Calculated properties

Formula; Space group; Functional; Conduction-band effective mass [m_0]
RbNaPtF6; P312; r²SCAN; 17.00